Computed values

When Si on Hf's site next to interstitial O in HfO2 (Pca21) (charge -1, spin 1/2, about C1 symmetry, nucleus: Hf with 7 O at 2.03 to 2.21 Å, 3.42 Å from the atom with the most spin) is calculated with r2SCAN on HSE06 geometries (remark: this charge is never the stable one; the electron may be partly the host's own; the isotropic part lacks core polarization), the Hf-177 isotropic HFCC is -10.2 MHz and the axial part (A∥ − A_iso)/2 of the ¹⁷⁷Hf hyperfine tensor is 1.29 MHz.